Sulfur substituting for iodine (S<sub>I</sub>) in NbSe<sub>2</sub>IBr (P-1) (1 in every 6 substituted) was studied in rVV10, where its substitutional energy equals 0.84 eV. Within PET-OMat-S (machine-learned potential), a (100)-oriented Ta<sub>3</sub>NbP<sub>4</sub> surface (Imm2) (6.6-Å-thick slab) is found to have an E<sub>surf</sub> of 2.34 J/m2. The (010) facet of iron(II) diphosphate (Fe<sub>2</sub>P<sub>2</sub>O<sub>7</sub>) (P2<sub>1</sub>/c) (4.9-Å-thick slab) was studied in HSE06, where its electron affinity equals 3.02 eV. Within PBEsol, the (101) surface of Co2Pt3Cu (P4/mmm) (10.4 Å film) is found to have a magnetization M of 0.81 μB per atom. C substituting for P (site 2 of 3) in In6P5As (P-4m2) (1 in 10) was studied in HSE06, where its theoretical maximum gap around the Fermi energy equals 1.047 eV and its theoretical occupied-unoccupied gap equals 0.000 eV. Within HISS, HfCoAl<sub>2</sub> (Cmcm) is found to have a theoretical band gap E<sub>g</sub> of 0.00 eV. Tin substituting for antimony (Sn<sub>Sb</sub>) (next to 4 Ga and 2 Sb) in In<sub>2</sub>Ga<sub>3</sub>Sb<sub>5</sub> (F222) (1 in every 15 substituted) was studied in PET-OMat-S (machine-learned potential), where its substitutional energy equals 0.01 eV. Within PBEsol, the (101) surface of Ti3PdNi2 (P4/mmm) (10.8 Å film) is found to have a density of states within about 0.2 eV of the Fermi energy of 1.345 states/eV per atom. The (100) surface of ScRhPtSn (I-4m2) (6.3 Å film) was studied in LDA, where its vacuum work function equals 4.23 eV. Within HSE06, a neutral vacancy on the tellurium sublattice (V<sub>Te</sub>) (site 5 of 7) in CdZn<sub>6</sub>Te<sub>7</sub> (R3m) (42-atom cell, μ<sub>i</sub> = μ<sub>i</sub>(pure element)) is found to have a formation energy E<sub>f</sub> of 3.30 eV. Within PBEsol, Pt<sub>5</sub>Cu<sub>4</sub> (I4/mmm) is found to have a compression modulus of 232 GPa. Within PET-MAD-S 1.6 (machine-learned potential), the (001) surface of rock-salt InAs (Fm-3m) (11.3 Å film) is found to have an E<sub>surf</sub> of 0.40 J/m2. Experiment gives InAs (F-43m) a surface energy of 0.43 J/m² (single crystal, (110) face, indentation).